Simulation summary

DFT (r2SCAN) predicts that La5YAl2C2 (I4/mmm, no. 139) (remark: doubtful: the cell and its end members may not have kept one structure) has an energy of mixing from Y3AlC and La3AlC in the Pm-3m structure of 17.42 meV/atom.